DFT results

We ran r²SCAN on monoclinic CuGeO3 (copper metagermanate) (space group C2/m) (remark: not the ground state; doubtful) and found that its reciprocal of the direction-averaged inverse hole effective mass is 2.155 m₀.